When amorphous Sn0.64Zn0.25Ge0.11O1.75 is calculated with r²SCAN+rVV10 (remark: a learned potential made the glass), the mass density (ρ) is 6.23 g cm⁻³.
When amorphous Si0.68Ca0.16P0.16O1.92 is calculated with r2SCAN (remark: a learned potential made the glass), the zero-frequency dielectric constant is 4.774.